Calculated properties

## hydroxylated monoclinic HfO2(001) surface (7.6 bridging OH/nm²), surface Hf atom (bonded to 6 O; 1.5 Å below the adsorbate-free surface's top heavy atom) beside the adsorbed product of the step O-H* + (O)2Hf(NEtMe)2* → (O)3Hf(NEtMe)* + HNEtMe (earlier: Hf(NEtMe)4 binds at O-H and loses NEtMe as HNEtMe, then the grafted group loses NEtMe as HNEtMe to another O-H), at a coverage of 0.95/nm²
HSE06 ΔSCF on r²SCAN+rVV10 geometries results
remark: its lab check passed, but had no case like this; its calibration, in a metal, may not carry over; the product may have lower forms; less sure for a transition metal in a compound
binding energy Eb of the hafnium 4f7/2 level with respect to the vacuum level of the surface without adsorbates (calibrated to one measured line): 20.92 eV